Simulation summary

Formula, Symmetry, Functional, Density of states within about 0.2 eV of the Fermi energy [states/eV per atom]
IrSrBaO4, "I4mm, No. 107", LDA, 0.572